tetragonal BaP2Rh2 (I4/mmm), neutral vacant Ba site, supercell size: 25 atoms / SCAN / near-Fermi-level density of states (DOS, window half-width ≈ 0.4 eV): 0.583 states/eV per atom
SrCu2B2O6 (I4/mcm), neutral F interstitial, 44-atom cell / r2SCAN+D3(BJ)-ATM (remark: not the ground state; doubtful: the moment doesn't fit the electron count, so bands are partly filled on this k-mesh) / net spin magnetisation per cell: 7.488 μ_B / largest local magnetic moment (spin contribution): 0.799 μ_B